DFT results

Crystal; Symmetry; Case; Theory; Remark; Result; measured
CdMgS2; P3m1, #156; temperature: 300; Boltzmann equation in PET-MAD, on a structure that the potential relaxed and DFT didn't; -; "directionally averaged lattice contribution to the thermal conductivity at room temperature (MLFF + BTE) 8.31 W/m·K; maximum directional lattice thermal conductivity κ_lat at room temperature (BTE with MLIP force constants) 10.89 W/m·K; phonon thermal conductivity κph in the direction where it is lowest, from the Boltzmann equation with an ML potential at room temperature 3.13 W/m·K; lattice thermal conductivity anisotropy ratio κ_max/κ_min at room temperature (BTE, machine-learned potential) 3.48; orientation-averaged phonon thermal conductivity at room temperature excluding phonon-isotope scattering (BTE with MLIP force constants) 8.69 W/m·K; mode-averaged relative phonon linewidth ⟨Γ/ω⟩ (MLFF + BTE, 300 K) 1.02 %"; -
CuCsF3; I4/mcm, #140; temperature: 300; Boltzmann equation in PET-OMat, on a structure that the potential relaxed and DFT didn't; without scattering by spins; "directionally averaged lattice contribution to the thermal conductivity at room temperature (MLFF + BTE) 1.52 W/m·K; maximum directional lattice thermal conductivity κ_lat at room temperature (BTE with MLIP force constants) 2.80 W/m·K; phonon thermal conductivity κph in the direction where it is lowest, from the Boltzmann equation with an ML potential at room temperature 0.88 W/m·K; lattice thermal conductivity anisotropy ratio κ_max/κ_min at room temperature (BTE, machine-learned potential) 3.18; orientation-averaged phonon thermal conductivity at room temperature excluding phonon-isotope scattering (BTE with MLIP force constants) 1.52 W/m·K; aa component of the lattice thermal conductivity tensor at room temperature (phonon Boltzmann equation, ML interatomic potential) 0.88 W/m·K"; -
ZnS; F-43m; temperature: 300; Boltzmann equation in PET-MAD, on a structure that the potential relaxed and DFT didn't; -; "directionally averaged lattice contribution to the thermal conductivity at room temperature (MLFF + BTE) 44.33 W/m·K; maximum directional lattice thermal conductivity κ_lat at room temperature (BTE with MLIP force constants) 44.33 W/m·K; phonon thermal conductivity κph in the direction where it is lowest, from the Boltzmann equation with an ML potential at room temperature 44.33 W/m·K; lattice thermal conductivity anisotropy ratio κ_max/κ_min at room temperature (BTE, machine-learned potential) 1.00; orientation-averaged phonon thermal conductivity at room temperature excluding phonon-isotope scattering (BTE with MLIP force constants) 50.85 W/m·K; mode-averaged relative phonon linewidth ⟨Γ/ω⟩ (MLFF + BTE, 300 K) 1.80 %"; thermal conductivity = 26.6 W/(m K) (cubic, single crystal, 298 K)
zinc blende InSb; -; temperature: 300; Boltzmann equation in PET-MAD, on a structure that the potential relaxed and DFT didn't; without scattering by electrons; "directionally averaged lattice contribution to the thermal conductivity at room temperature (MLFF + BTE) 16.33 W/m·K; maximum directional lattice thermal conductivity κ_lat at room temperature (BTE with MLIP force constants) 16.33 W/m·K; phonon thermal conductivity κph in the direction where it is lowest, from the Boltzmann equation with an ML potential at room temperature 16.33 W/m·K; lattice thermal conductivity anisotropy ratio κ_max/κ_min at room temperature (BTE, machine-learned potential) 1.00; orientation-averaged phonon thermal conductivity at room temperature excluding phonon-isotope scattering (BTE with MLIP force constants) 16.43 W/m·K; aa component of the lattice thermal conductivity tensor at room temperature (phonon Boltzmann equation, ML interatomic potential) 16.33 W/m·K"; thermal conductivity = 0.166 W/(cm K) (298 K), thermal conductivity = 0.16 W/(cm K) (300 K, lattice part, n-type)
Ga4ZnON4; I-4, #82; temperature: 300; Boltzmann equation in PET-MAD, on a structure that the potential relaxed and DFT didn't; -; "directionally averaged lattice contribution to the thermal conductivity at room temperature (MLFF + BTE) 48.37 W/m·K; maximum directional lattice thermal conductivity κ_lat at room temperature (BTE with MLIP force constants) 49.51 W/m·K; phonon thermal conductivity κph in the direction where it is lowest, from the Boltzmann equation with an ML potential at room temperature 46.09 W/m·K; lattice thermal conductivity anisotropy ratio κ_max/κ_min at room temperature (BTE, machine-learned potential) 1.07; orientation-averaged phonon thermal conductivity at room temperature excluding phonon-isotope scattering (BTE with MLIP force constants) 49.95 W/m·K; mode-averaged relative phonon linewidth ⟨Γ/ω⟩ (MLFF + BTE, 300 K) 0.79 %"; -
LaAlB2O6; R-3; temperature: 300; Boltzmann equation in PET-MAD, on a structure that the potential relaxed and DFT didn't; -; "directionally averaged lattice contribution to the thermal conductivity at room temperature (MLFF + BTE) 2.97 W/m·K; maximum directional lattice thermal conductivity κ_lat at room temperature (BTE with MLIP force constants) 3.33 W/m·K; phonon thermal conductivity κph in the direction where it is lowest, from the Boltzmann equation with an ML potential at room temperature 2.26 W/m·K; lattice thermal conductivity anisotropy ratio κ_max/κ_min at room temperature (BTE, machine-learned potential) 1.47; orientation-averaged phonon thermal conductivity at room temperature excluding phonon-isotope scattering (BTE with MLIP force constants) 3.01 W/m·K; mode-averaged relative phonon linewidth ⟨Γ/ω⟩ (MLFF + BTE, 300 K) 4.46 %"; -
AlSi2C2N; P63mc, #186; temperature: 300; Boltzmann equation in PET-MAD, on a structure that the potential relaxed and DFT didn't; -; "directionally averaged lattice contribution to the thermal conductivity at room temperature (MLFF + BTE) 267.64 W/m·K; maximum directional lattice thermal conductivity κ_lat at room temperature (BTE with MLIP force constants) 300.20 W/m·K; phonon thermal conductivity κph in the direction where it is lowest, from the Boltzmann equation with an ML potential at room temperature 202.53 W/m·K; lattice thermal conductivity anisotropy ratio κ_max/κ_min at room temperature (BTE, machine-learned potential) 1.48; orientation-averaged phonon thermal conductivity at room temperature excluding phonon-isotope scattering (BTE with MLIP force constants) 279.12 W/m·K; mode-averaged relative phonon linewidth ⟨Γ/ω⟩ (MLFF + BTE, 300 K) 0.19 %"; -
Cu3TaTe3Se; R3m; temperature: 300; Boltzmann equation in PET-MAD, on a structure that the potential relaxed and DFT didn't; -; "directionally averaged lattice contribution to the thermal conductivity at room temperature (MLFF + BTE) 5.19 W/m·K; maximum directional lattice thermal conductivity κ_lat at room temperature (BTE with MLIP force constants) 5.49 W/m·K; phonon thermal conductivity κph in the direction where it is lowest, from the Boltzmann equation with an ML potential at room temperature 5.04 W/m·K; lattice thermal conductivity anisotropy ratio κ_max/κ_min at room temperature (BTE, machine-learned potential) 1.09; orientation-averaged phonon thermal conductivity at room temperature excluding phonon-isotope scattering (BTE with MLIP force constants) 5.25 W/m·K; mode-averaged relative phonon linewidth ⟨Γ/ω⟩ (MLFF + BTE, 300 K) 1.70 %"; -
AgGaP4; P41; temperature: 300; Boltzmann equation in PET-MAD, on a structure that the potential relaxed and DFT didn't; -; "directionally averaged lattice contribution to the thermal conductivity at room temperature (MLFF + BTE) 4.78 W/m·K; maximum directional lattice thermal conductivity κ_lat at room temperature (BTE with MLIP force constants) 5.11 W/m·K; phonon thermal conductivity κph in the direction where it is lowest, from the Boltzmann equation with an ML potential at room temperature 4.13 W/m·K; lattice thermal conductivity anisotropy ratio κ_max/κ_min at room temperature (BTE, machine-learned potential) 1.24; orientation-averaged phonon thermal conductivity at room temperature excluding phonon-isotope scattering (BTE with MLIP force constants) 4.81 W/m·K; mode-averaged relative phonon linewidth ⟨Γ/ω⟩ (MLFF + BTE, 300 K) 1.47 %"; -
Hf2La2O7; Fd-3m, #227; temperature: 300; Boltzmann equation in PET-MAD, on a structure that the potential relaxed and DFT didn't; -; "directionally averaged lattice contribution to the thermal conductivity at room temperature (MLFF + BTE) 2.32 W/m·K; maximum directional lattice thermal conductivity κ_lat at room temperature (BTE with MLIP force constants) 2.32 W/m·K; phonon thermal conductivity κph in the direction where it is lowest, from the Boltzmann equation with an ML potential at room temperature 2.32 W/m·K; lattice thermal conductivity anisotropy ratio κ_max/κ_min at room temperature (BTE, machine-learned potential) 1.00; orientation-averaged phonon thermal conductivity at room temperature excluding phonon-isotope scattering (BTE with MLIP force constants) 2.33 W/m·K; mode-averaged relative phonon linewidth ⟨Γ/ω⟩ (MLFF + BTE, 300 K) 4.70 %"; -
VAlGaO4F; C2/m, #12; temperature: 300; Boltzmann equation in PET-OMat, on a structure that the potential relaxed and DFT didn't; -; "directionally averaged lattice contribution to the thermal conductivity at room temperature (MLFF + BTE) 9.78 W/m·K; maximum directional lattice thermal conductivity κ_lat at room temperature (BTE with MLIP force constants) 18.75 W/m·K; phonon thermal conductivity κph in the direction where it is lowest, from the Boltzmann equation with an ML potential at room temperature 3.40 W/m·K; lattice thermal conductivity anisotropy ratio κ_max/κ_min at room temperature (BTE, machine-learned potential) 5.52; orientation-averaged phonon thermal conductivity at room temperature excluding phonon-isotope scattering (BTE with MLIP force constants) 9.83 W/m·K; mode-averaged relative phonon linewidth ⟨Γ/ω⟩ (MLFF + BTE, 300 K) 1.51 %"; -
Zn2LaNaAs2O; P4/nmm, #129; temperature: 300; Boltzmann equation in PET-MAD, on a structure that the potential relaxed and DFT didn't; -; "directionally averaged lattice contribution to the thermal conductivity at room temperature (MLFF + BTE) 3.43 W/m·K; maximum directional lattice thermal conductivity κ_lat at room temperature (BTE with MLIP force constants) 4.50 W/m·K; phonon thermal conductivity κph in the direction where it is lowest, from the Boltzmann equation with an ML potential at room temperature 1.27 W/m·K; lattice thermal conductivity anisotropy ratio κ_max/κ_min at room temperature (BTE, machine-learned potential) 3.54; orientation-averaged phonon thermal conductivity at room temperature excluding phonon-isotope scattering (BTE with MLIP force constants) 3.45 W/m·K; mode-averaged relative phonon linewidth ⟨Γ/ω⟩ (MLFF + BTE, 300 K) 2.30 %"; -
BiInCs3As; Ima2, #46; temperature: 300; Boltzmann equation in PET-MAD, on a structure that the potential relaxed and DFT didn't; -; "directionally averaged lattice contribution to the thermal conductivity at room temperature (MLFF + BTE) 0.20 W/m·K; maximum directional lattice thermal conductivity κ_lat at room temperature (BTE with MLIP force constants) 0.31 W/m·K; phonon thermal conductivity κph in the direction where it is lowest, from the Boltzmann equation with an ML potential at room temperature 0.13 W/m·K; lattice thermal conductivity anisotropy ratio κ_max/κ_min at room temperature (BTE, machine-learned potential) 2.36; orientation-averaged phonon thermal conductivity at room temperature excluding phonon-isotope scattering (BTE with MLIP force constants) 0.20 W/m·K; mode-averaged relative phonon linewidth ⟨Γ/ω⟩ (MLFF + BTE, 300 K) 7.33 %"; -
cubic AlSb; -; temperature: 300; Boltzmann equation in PET-MAD, on a structure that the potential relaxed and DFT didn't; -; "directionally averaged lattice contribution to the thermal conductivity at room temperature (MLFF + BTE) 43.99 W/m·K; maximum directional lattice thermal conductivity κ_lat at room temperature (BTE with MLIP force constants) 43.99 W/m·K; phonon thermal conductivity κph in the direction where it is lowest, from the Boltzmann equation with an ML potential at room temperature 43.99 W/m·K; lattice thermal conductivity anisotropy ratio κ_max/κ_min at room temperature (BTE, machine-learned potential) 1.00; orientation-averaged phonon thermal conductivity at room temperature excluding phonon-isotope scattering (BTE with MLIP force constants) 45.12 W/m·K; mode-averaged relative phonon linewidth ⟨Γ/ω⟩ (MLFF + BTE, 300 K) 0.25 %"; thermal conductivity = 0.56 W/(cm K), or 56 W/(m K) (zincblende, polycrystal, 300 K, large grain)
WCuBa2O6; I4/m, #87; temperature: 300; Boltzmann equation in PET-OMat, on a structure that the potential relaxed and DFT didn't; -; "directionally averaged lattice contribution to the thermal conductivity at room temperature (MLFF + BTE) 3.31 W/m·K; maximum directional lattice thermal conductivity κ_lat at room temperature (BTE with MLIP force constants) 3.78 W/m·K; phonon thermal conductivity κph in the direction where it is lowest, from the Boltzmann equation with an ML potential at room temperature 2.36 W/m·K; lattice thermal conductivity anisotropy ratio κ_max/κ_min at room temperature (BTE, machine-learned potential) 1.60; orientation-averaged phonon thermal conductivity at room temperature excluding phonon-isotope scattering (BTE with MLIP force constants) 3.32 W/m·K; mode-averaged relative phonon linewidth ⟨Γ/ω⟩ (MLFF + BTE, 300 K) 2.90 %"; -
ReOs2GaGe4; Pnn2; temperature: 300; Boltzmann equation in PET-MAD, on a structure that the potential relaxed and DFT didn't; -; "directionally averaged lattice contribution to the thermal conductivity at room temperature (MLFF + BTE) 1.53 W/m·K; maximum directional lattice thermal conductivity κ_lat at room temperature (BTE with MLIP force constants) 1.78 W/m·K; phonon thermal conductivity κph in the direction where it is lowest, from the Boltzmann equation with an ML potential at room temperature 1.24 W/m·K; lattice thermal conductivity anisotropy ratio κ_max/κ_min at room temperature (BTE, machine-learned potential) 1.44; orientation-averaged phonon thermal conductivity at room temperature excluding phonon-isotope scattering (BTE with MLIP force constants) 1.54 W/m·K; mode-averaged relative phonon linewidth ⟨Γ/ω⟩ (MLFF + BTE, 300 K) 2.53 %"; -
Pt3ZnO7; P-1, #2; temperature: 300; Boltzmann equation in PET-MAD, on a structure that the potential relaxed and DFT didn't; -; "directionally averaged lattice contribution to the thermal conductivity at room temperature (MLFF + BTE) 44.88 W/m·K; maximum directional lattice thermal conductivity κ_lat at room temperature (BTE with MLIP force constants) 69.62 W/m·K; phonon thermal conductivity κph in the direction where it is lowest, from the Boltzmann equation with an ML potential at room temperature 8.76 W/m·K; lattice thermal conductivity anisotropy ratio κ_max/κ_min at room temperature (BTE, machine-learned potential) 7.95; orientation-averaged phonon thermal conductivity at room temperature excluding phonon-isotope scattering (BTE with MLIP force constants) 45.92 W/m·K; mode-averaged relative phonon linewidth ⟨Γ/ω⟩ (MLFF + BTE, 300 K) 0.50 %"; -
PtBe2S3; P-4m2, #115; temperature: 300; Boltzmann equation in PET-MAD, on a structure that the potential relaxed and DFT didn't; -; "directionally averaged lattice contribution to the thermal conductivity at room temperature (MLFF + BTE) 38.23 W/m·K; maximum directional lattice thermal conductivity κ_lat at room temperature (BTE with MLIP force constants) 52.50 W/m·K; phonon thermal conductivity κph in the direction where it is lowest, from the Boltzmann equation with an ML potential at room temperature 9.68 W/m·K; lattice thermal conductivity anisotropy ratio κ_max/κ_min at room temperature (BTE, machine-learned potential) 5.43; orientation-averaged phonon thermal conductivity at room temperature excluding phonon-isotope scattering (BTE with MLIP force constants) 39.81 W/m·K; mode-averaged relative phonon linewidth ⟨Γ/ω⟩ (MLFF + BTE, 300 K) 0.34 %"; -
VAlSr2O6; Fm-3m, #225; temperature: 300, grain: 20; Boltzmann equation in PET-MAD, on a structure that the potential relaxed and DFT didn't; -; "directionally averaged lattice contribution to the thermal conductivity at room temperature (MLFF + BTE) 9.93 W/m·K; maximum directional lattice thermal conductivity κ_lat at room temperature (BTE with MLIP force constants) 9.93 W/m·K; phonon thermal conductivity κph in the direction where it is lowest, from the Boltzmann equation with an ML potential at room temperature 9.93 W/m·K; lattice thermal conductivity anisotropy ratio κ_max/κ_min at room temperature (BTE, machine-learned potential) 1.00; orientation-averaged phonon thermal conductivity at room temperature excluding phonon-isotope scattering (BTE with MLIP force constants) 9.95 W/m·K; mode-averaged relative phonon linewidth ⟨Γ/ω⟩ (MLFF + BTE, 300 K) 2.35 %"; -
VHfO4; Pca21, #29; temperature: 300; Boltzmann equation in PET-OMat, on a structure that the potential relaxed and DFT didn't; -; "directionally averaged lattice contribution to the thermal conductivity at room temperature (MLFF + BTE) 3.20 W/m·K; maximum directional lattice thermal conductivity κ_lat at room temperature (BTE with MLIP force constants) 3.98 W/m·K; phonon thermal conductivity κph in the direction where it is lowest, from the Boltzmann equation with an ML potential at room temperature 2.79 W/m·K; lattice thermal conductivity anisotropy ratio κ_max/κ_min at room temperature (BTE, machine-learned potential) 1.43; orientation-averaged phonon thermal conductivity at room temperature excluding phonon-isotope scattering (BTE with MLIP force constants) 3.20 W/m·K; mode-averaged relative phonon linewidth ⟨Γ/ω⟩ (MLFF + BTE, 300 K) 2.10 %"; -
Rh2CuKO4; P-3m1, #164; temperature: 300; Boltzmann equation in PET-MAD, on a structure that the potential relaxed and DFT didn't; -; "directionally averaged lattice contribution to the thermal conductivity at room temperature (MLFF + BTE) 33.44 W/m·K; maximum directional lattice thermal conductivity κ_lat at room temperature (BTE with MLIP force constants) 43.08 W/m·K; phonon thermal conductivity κph in the direction where it is lowest, from the Boltzmann equation with an ML potential at room temperature 14.17 W/m·K; lattice thermal conductivity anisotropy ratio κ_max/κ_min at room temperature (BTE, machine-learned potential) 3.04; orientation-averaged phonon thermal conductivity at room temperature excluding phonon-isotope scattering (BTE with MLIP force constants) 34.89 W/m·K; mode-averaged relative phonon linewidth ⟨Γ/ω⟩ (MLFF + BTE, 300 K) 0.80 %"; -
PbSrBaSi3O9; P-1, #2; temperature: 300; Boltzmann equation in PET-MAD, on a structure that the potential relaxed and DFT didn't; -; "directionally averaged lattice contribution to the thermal conductivity at room temperature (MLFF + BTE) 1.42 W/m·K; orientation-averaged phonon thermal conductivity at room temperature excluding phonon-isotope scattering (BTE with MLIP force constants) 1.43 W/m·K; mode-averaged relative phonon linewidth ⟨Γ/ω⟩ (MLFF + BTE, 300 K) 2.39 %; relative coherence contribution to the lattice thermal conductivity at room temperature (BTE, machine-learned potential) 17.60 %; fractional four-phonon scattering rate Γ4/Γ_tot of heat-carrying phonons at room temperature from the Boltzmann transport equation (BTE) using an ML interatomic potential 6.8 %; mean free path above which phonons carry half of the heat at room temperature (Boltzmann transport, machine-learned potential) 13.9 nm"; -
Be6CuBTe8; P-42m, #111; temperature: 300; Boltzmann equation in PET-MAD, on a structure that the potential relaxed and DFT didn't; -; "directionally averaged lattice contribution to the thermal conductivity at room temperature (MLFF + BTE) 24.13 W/m·K; maximum directional lattice thermal conductivity κ_lat at room temperature (BTE with MLIP force constants) 25.57 W/m·K; phonon thermal conductivity κph in the direction where it is lowest, from the Boltzmann equation with an ML potential at room temperature 21.25 W/m·K; lattice thermal conductivity anisotropy ratio κ_max/κ_min at room temperature (BTE, machine-learned potential) 1.20; orientation-averaged phonon thermal conductivity at room temperature excluding phonon-isotope scattering (BTE with MLIP force constants) 27.37 W/m·K; mode-averaged relative phonon linewidth ⟨Γ/ω⟩ (MLFF + BTE, 300 K) 0.40 %"; -
ZnBeS2; R3m; temperature: 300; Boltzmann equation in PET-MAD, on a structure that the potential relaxed and DFT didn't; -; "directionally averaged lattice contribution to the thermal conductivity at room temperature (MLFF + BTE) 28.93 W/m·K; maximum directional lattice thermal conductivity κ_lat at room temperature (BTE with MLIP force constants) 30.66 W/m·K; phonon thermal conductivity κph in the direction where it is lowest, from the Boltzmann equation with an ML potential at room temperature 25.47 W/m·K; lattice thermal conductivity anisotropy ratio κ_max/κ_min at room temperature (BTE, machine-learned potential) 1.20; orientation-averaged phonon thermal conductivity at room temperature excluding phonon-isotope scattering (BTE with MLIP force constants) 31.20 W/m·K; mode-averaged relative phonon linewidth ⟨Γ/ω⟩ (MLFF + BTE, 300 K) 0.70 %"; -
CuLa2O4; I4/mmm, #139; temperature: 300; Boltzmann equation in PET-MAD, on a structure that the potential relaxed and DFT didn't; -; "directionally averaged lattice contribution to the thermal conductivity at room temperature (MLFF + BTE) 4.58 W/m·K; maximum directional lattice thermal conductivity κ_lat at room temperature (BTE with MLIP force constants) 5.61 W/m·K; phonon thermal conductivity κph in the direction where it is lowest, from the Boltzmann equation with an ML potential at room temperature 2.53 W/m·K; lattice thermal conductivity anisotropy ratio κ_max/κ_min at room temperature (BTE, machine-learned potential) 2.21; orientation-averaged phonon thermal conductivity at room temperature excluding phonon-isotope scattering (BTE with MLIP force constants) 4.59 W/m·K; mode-averaged relative phonon linewidth ⟨Γ/ω⟩ (MLFF + BTE, 300 K) 6.08 %"; -
Cu2Na4O3; Cmcm, #63; temperature: 300; Boltzmann equation in PET-MAD, on a structure that the potential relaxed and DFT didn't; -; "directionally averaged lattice contribution to the thermal conductivity at room temperature (MLFF + BTE) 3.70 W/m·K; maximum directional lattice thermal conductivity κ_lat at room temperature (BTE with MLIP force constants) 4.24 W/m·K; phonon thermal conductivity κph in the direction where it is lowest, from the Boltzmann equation with an ML potential at room temperature 3.27 W/m·K; lattice thermal conductivity anisotropy ratio κ_max/κ_min at room temperature (BTE, machine-learned potential) 1.30; orientation-averaged phonon thermal conductivity at room temperature excluding phonon-isotope scattering (BTE with MLIP force constants) 3.71 W/m·K; mode-averaged relative phonon linewidth ⟨Γ/ω⟩ (MLFF + BTE, 300 K) 3.07 %"; -
Rb3In3Ge12Si8; Pm-3n; temperature: 300; Boltzmann equation in PET-MAD, on a structure that the potential relaxed and DFT didn't; -; "directionally averaged lattice contribution to the thermal conductivity at room temperature (MLFF + BTE) 2.27 W/m·K; maximum directional lattice thermal conductivity κ_lat at room temperature (BTE with MLIP force constants) 2.27 W/m·K; phonon thermal conductivity κph in the direction where it is lowest, from the Boltzmann equation with an ML potential at room temperature 2.27 W/m·K; lattice thermal conductivity anisotropy ratio κ_max/κ_min at room temperature (BTE, machine-learned potential) 1.00; orientation-averaged phonon thermal conductivity at room temperature excluding phonon-isotope scattering (BTE with MLIP force constants) 2.31 W/m·K; mode-averaged relative phonon linewidth ⟨Γ/ω⟩ (MLFF + BTE, 300 K) 1.73 %"; -
Ti2KCs5O7; P21, #4; temperature: 300; Boltzmann equation in PET-MAD, on a structure that the potential relaxed and DFT didn't; -; "directionally averaged lattice contribution to the thermal conductivity at room temperature (MLFF + BTE) 0.47 W/m·K; maximum directional lattice thermal conductivity κ_lat at room temperature (BTE with MLIP force constants) 0.50 W/m·K; phonon thermal conductivity κph in the direction where it is lowest, from the Boltzmann equation with an ML potential at room temperature 0.42 W/m·K; lattice thermal conductivity anisotropy ratio κ_max/κ_min at room temperature (BTE, machine-learned potential) 1.20; orientation-averaged phonon thermal conductivity at room temperature excluding phonon-isotope scattering (BTE with MLIP force constants) 0.47 W/m·K; mode-averaged relative phonon linewidth ⟨Γ/ω⟩ (MLFF + BTE, 300 K) 6.95 %"; -
HfBaSe3; Pnma, #62; temperature: 300; Boltzmann equation in PET-MAD, on a structure that the potential relaxed and DFT didn't; -; "directionally averaged lattice contribution to the thermal conductivity at room temperature (MLFF + BTE) 1.77 W/m·K; maximum directional lattice thermal conductivity κ_lat at room temperature (BTE with MLIP force constants) 2.80 W/m·K; phonon thermal conductivity κph in the direction where it is lowest, from the Boltzmann equation with an ML potential at room temperature 1.19 W/m·K; lattice thermal conductivity anisotropy ratio κ_max/κ_min at room temperature (BTE, machine-learned potential) 2.35; orientation-averaged phonon thermal conductivity at room temperature excluding phonon-isotope scattering (BTE with MLIP force constants) 1.79 W/m·K; mode-averaged relative phonon linewidth ⟨Γ/ω⟩ (MLFF + BTE, 300 K) 1.88 %"; -
HfSi2As2S2; P-3m1, #164; temperature: 300; Boltzmann equation in PET-MAD, on a structure that the potential relaxed and DFT didn't; -; "directionally averaged lattice contribution to the thermal conductivity at room temperature (MLFF + BTE) 25.00 W/m·K; maximum directional lattice thermal conductivity κ_lat at room temperature (BTE with MLIP force constants) 37.18 W/m·K; phonon thermal conductivity κph in the direction where it is lowest, from the Boltzmann equation with an ML potential at room temperature 0.64 W/m·K; lattice thermal conductivity anisotropy ratio κ_max/κ_min at room temperature (BTE, machine-learned potential) 57.98; orientation-averaged phonon thermal conductivity at room temperature excluding phonon-isotope scattering (BTE with MLIP force constants) 25.35 W/m·K; mode-averaged relative phonon linewidth ⟨Γ/ω⟩ (MLFF + BTE, 300 K) 1.10 %"; -
Ru2Ba7O12; P321, #150; temperature: 300; Boltzmann equation in PET-MAD, on a structure that the potential relaxed and DFT didn't; -; "directionally averaged lattice contribution to the thermal conductivity at room temperature (MLFF + BTE) 1.56 W/m·K; maximum directional lattice thermal conductivity κ_lat at room temperature (BTE with MLIP force constants) 1.62 W/m·K; phonon thermal conductivity κph in the direction where it is lowest, from the Boltzmann equation with an ML potential at room temperature 1.44 W/m·K; lattice thermal conductivity anisotropy ratio κ_max/κ_min at room temperature (BTE, machine-learned potential) 1.12; orientation-averaged phonon thermal conductivity at room temperature excluding phonon-isotope scattering (BTE with MLIP force constants) 1.58 W/m·K; mode-averaged relative phonon linewidth ⟨Γ/ω⟩ (MLFF + BTE, 300 K) 2.38 %"; -
HgCo2O4; Fd-3m; temperature: 300, grain: 50; Boltzmann equation in PET-MAD, on a structure that the potential relaxed and DFT didn't; -; "directionally averaged lattice contribution to the thermal conductivity at room temperature (MLFF + BTE) 6.60 W/m·K; maximum directional lattice thermal conductivity κ_lat at room temperature (BTE with MLIP force constants) 6.60 W/m·K; phonon thermal conductivity κph in the direction where it is lowest, from the Boltzmann equation with an ML potential at room temperature 6.60 W/m·K; lattice thermal conductivity anisotropy ratio κ_max/κ_min at room temperature (BTE, machine-learned potential) 1.00; orientation-averaged phonon thermal conductivity at room temperature excluding phonon-isotope scattering (BTE with MLIP force constants) 6.61 W/m·K; mode-averaged relative phonon linewidth ⟨Γ/ω⟩ (MLFF + BTE, 300 K) 2.36 %"; -